Calculated properties

With harmonic transition-state theory on RPBE//rev-vdW-DF2, we obtain for the I-transfer step from adsorbed RuI$_{2}$ to the Ru(0001) surface, RuI$_{2}$* → RuI* + I* a log10(k$_{f}$/s⁻¹) at 200 °C of 11.5, a log10(k$_{f}$/s⁻¹) at 300 °C of 11.6 and a log10(k$_{f}$/s⁻¹) at 400 °C of 11.7.